Simulation summary

When AmF2O2 (R-3m) is calculated with r2SCAN+rVV10 shifted to the HSE06 gap, the refractive index at long wavelengths is 1.77, the electronic permittivity is 3.12, the refractive index at 589 nm is 1.79, the birefringence at long wavelengths is 0.477, the birefringence at 589 nm is 0.498 and the Abbe number is 44.
We ran r2SCAN+rVV10 shifted to the HSE06 gap on C11H11CuN3O8 (P-1) and found that its refractive index at long wavelengths is 1.76, its electronic permittivity is 3.08, its refractive index at 589 nm is 1.81, its birefringence at long wavelengths is 0.378, its birefringence at 589 nm is 0.443 and its Abbe number is 17.
When C19H18N2 (P-1) is calculated with r2SCAN+rVV10 shifted to the HSE06 gap, the refractive index at long wavelengths is 1.89, the electronic permittivity is 3.56, the refractive index at 589 nm is 2.01, the birefringence at long wavelengths is 0.604, the birefringence at 589 nm is 0.797 and the onset of direct absorption at 1 per μm is 3.23 eV.
We ran r2SCAN+rVV10 shifted to the HSE06 gap on AgAuS (P2_1/m) and found that its refractive index at long wavelengths is 3.04, its electronic permittivity is 9.22, its refractive index at 589 nm is 3.56, its birefringence at long wavelengths is 0.570, its birefringence at 589 nm is 1.008 and its onset of direct absorption at 1 per μm is 0.87 eV.
We ran r2SCAN+rVV10 shifted to the HSE06 gap on Br3Cl2HRb6 (C2/m) and found that its refractive index at long wavelengths is 1.59, its electronic permittivity is 2.52, its refractive index at 589 nm is 1.61, its birefringence at long wavelengths is 0.003, its birefringence at 589 nm is 0.003 and its Abbe number is 34.
We ran r2SCAN+U shifted to the HSE06 gap on MnNiO6Sc2 (P2_1/c) and found that its refractive index at long wavelengths is 2.34, its electronic permittivity is 5.47, its refractive index at 589 nm is 2.46, its birefringence at long wavelengths is 0.075, its birefringence at 589 nm is 0.089 and its Abbe number is 13.
We ran r2SCAN+rVV10 shifted to the HSE06 gap on C28H20N6 (P-1) and found that its refractive index at long wavelengths is 1.82, its electronic permittivity is 3.30, its refractive index at 589 nm is 1.88, its birefringence at long wavelengths is 0.483, its birefringence at 589 nm is 0.558 and its onset of direct absorption at 1 per μm is 2.67 eV.
When Cl7Cs2Mn2Tl (I4/mmm) is calculated with r2SCAN+U+rVV10 shifted to the HSE06 gap, the refractive index at long wavelengths is 1.80, the electronic permittivity is 3.25, the refractive index at 589 nm is 1.84, the birefringence at long wavelengths is 0.001, the birefringence at 589 nm is 0.002 and the Abbe number is 35.